Computed values

formula & functional & remark & result \\
\hline
F-43m CdTe(110) on P-3m1 Er2O2Se(0001) & r²SCAN+rVV10 & - & work of separation 0.34 J/m²; shortest distance across 2.36 Å; interface dipole 0.39 eV \\
Pt (001)/ZnO (11−20) interface & r²SCAN+rVV10 & this method failed a lab check: a work of adhesion's change between two substrates & work of separation 1.68 J/m²; work of adhesion (at most twice the metal's surface energy) 1.68 J/m²; contact angle 109 degrees \\
Pnma SrNbO3(100) on Fddd Ag2SeO4(011) & r²SCAN+rVV10 & this method failed a lab check: work of separation & work of separation 3.94 J/m² \\
B1 TbTe (100) grown on MAX-phase V2GaC (10-10) & r²SCAN+rVV10 & - & work of separation 1.14 J/m²; shortest distance across 2.38 Å; contact potential -0.97 eV \\
cubic MgS (100) grown on monoclinic InTaO4 (110) & r²SCAN+rVV10 & - & work of separation 0.86 J/m²; shortest distance across 1.91 Å; interface dipole -0.10 eV \\
tetragonal InGaSb2 (100) [zincblende (110)] grown on rhombohedral CaPdF6 (01-12) & r²SCAN+rVV10 & - & work of separation 1.61 J/m²; shortest distance across 1.95 Å; interface dipole -2.06 eV \\
Na(110) on NbB(111) (CrB structure) & r²SCAN+rVV10 & - & work of separation 1.30 J/m²; work of adhesion (at most twice the metal's surface energy) 0.53 J/m²; contact angle 0 degrees; spacing 2.35 Å \\
defect chalcopyrite ZnAl2Se4 (001) grown on tetragonal Cu2CdGeSe4 (001) & r²SCAN+rVV10 & - & work of separation 1.08 J/m²; shortest distance across 2.35 Å; interface dipole 1.50 eV \\
cubic LaMg (100) grown on tetragonal PbTiO3 (100) & r²SCAN+rVV10 & this method failed a lab check: work of separation & work of separation 3.38 J/m² \\
face-centered cubic Pt (100) grown on tetragonal ScVO4 (101) & r²SCAN+rVV10 & this method failed a lab check: work of separation & work of separation 1.14 J/m² \\
B3 AlSb (110) grown on monoclinic ScTaO4 (110) & r²SCAN+rVV10 & - & work of separation 0.74 J/m²; shortest distance across 1.76 Å; interface dipole 0.88 eV \\
Chevrel-phase Mo3Te4 (01-12) grown on Mn5Si3-type Ti5Si3 (10-10) & r²SCAN+rVV10 & - & work of separation 2.20 J/m²; shortest distance across 2.53 Å; contact potential 1.66 eV \\
cubic antiperovskite Sr3BiN (110) grown on B3 AlSb (110) & r²SCAN+rVV10 & - & work of separation 0.60 J/m²; shortest distance across 2.88 Å; interface dipole -2.36 eV \\
hexagonal Zr (0001) grown on trigonal Sb2Te (0001) & r²SCAN+rVV10 & - & work of separation 1.75 J/m²; shortest distance across 2.83 Å; contact potential -0.04 eV \\
cubic ZrN (100) grown on rutile-type IrO2 (110) & r²SCAN+rVV10 & - & work of separation 4.34 J/m²; shortest distance across 2.11 Å; contact potential -3.93 eV \\
cubic SrTiO3 (110) grown on cubic Y2O3 (110) & r²SCAN+rVV10 & - & work of separation 1.32 J/m²; shortest distance across 2.18 Å; interface dipole 1.88 eV \\
Ru (0001)/LiNbO3 (11−20) interface & r²SCAN+rVV10 & this method failed a lab check: a work of adhesion's change between two substrates & work of separation 1.55 J/m²; work of adhesion (at most twice the metal's surface energy) 1.55 J/m²; contact angle 122 degrees \\
cubic SrTl (111) grown on Cu3Au-type NbIr3 (111) & r²SCAN+rVV10 & - & work of separation 2.93 J/m²; shortest distance across 2.80 Å; contact potential -1.68 eV \\
Sr (111)/W2B (101) interface & r²SCAN+rVV10 & - & work of separation 2.44 J/m²; work of adhesion (at most twice the metal's surface energy) 0.86 J/m²; contact angle 0 degrees; spacing 2.39 Å \\
trigonal TiSe2 (0001) grown on tetragonal FePt (101) & r²SCAN+rVV10 & - & work of separation 1.23 J/m²; shortest distance across 2.49 Å; contact potential 0.60 eV \\
monoclinic MoTe2 (001) grown on trigonal BeF2 (10-11) & r²SCAN+rVV10 & this method failed a lab check: work of separation & work of separation 0.25 J/m² \\
rhombohedral Bi (0001) grown on rock-salt NbN (100) & r²SCAN+rVV10 & - & work of separation 0.73 J/m²; shortest distance across 2.99 Å; contact potential 0.89 eV \\
trigonal HfS2 (0001) grown on hexagonal WSe2 (0001) & r²SCAN+rVV10 & - & work of separation 0.27 J/m²; shortest distance across 3.53 Å; interface dipole 0.06 eV \\
P42/mnm Ti2N(110) on Fm-3m ZrO2(111) & r²SCAN+rVV10 & this method failed a lab check: work of separation & work of separation 2.35 J/m² \\
MgCu2-type HfMo2 (111) grown on cubic YbHg (111) & r²SCAN+rVV10 & - & work of separation 3.44 J/m²; shortest distance across 2.99 Å; contact potential 2.27 eV \\
cubic TmMg (110) grown on cubic Mg2Sn (111) & r²SCAN+rVV10 & this method failed a lab check: work of separation & work of separation 1.25 J/m² \\
cubic Fe (110) grown on cubic CdS (110) & r²SCAN+rVV10 & this method failed a lab check: work of separation & work of separation 2.02 J/m² \\
Fm-3m ErSb(100) on I-42m Cu2CdSnTe4(001) & r²SCAN+rVV10 & this method failed a lab check: work of separation & work of separation 1.02 J/m² \\
orthorhombic Fe3C (010) grown on trirutile-type MgTa2O6 (101) & r²SCAN+rVV10 & this method failed a lab check: work of separation & work of separation 1.53 J/m² \\
face-centered cubic Au (111) grown on hexagonal Ti2AlC (0001) & r²SCAN+rVV10 & - & work of separation 4.30 J/m²; shortest distance across 2.65 Å; contact potential 0.42 eV \\
orthorhombic BaCO3 (001) grown on hexagonal Ba4Ta2O9 (0001) & r²SCAN+rVV10 & - & work of separation 1.21 J/m²; shortest distance across 2.57 Å; interface dipole 0.06 eV \\
Pm-3n W(110) on P63/mcm Ti5Si3(10-10) & r²SCAN+rVV10 & - & work of separation 5.28 J/m²; shortest distance across 2.62 Å; contact potential 1.07 eV \\